Computed values

- clean Ru(0001), reaction Ru(tmm)(CO)3 → Ru(tmm)(CO)2* + CO* (Ru(tmm)(CO)3 = tricarbonyl(trimethylenemethane)ruthenium) at a full inhibitor layer of 2,2,6,6-tetramethyl-3,5-heptanedione (enol) (bound by Hthd → C11H19O2* + ½ H2; 1.9 per nm²), less one molecule per cell,, surface cell area 1.57 nm²: r2SCAN+rVV10 (remark: the inhibitors move aside, over an unknown barrier) Bader atomic charge of the C atom taking part in the reaction, at the transition state 0.76 e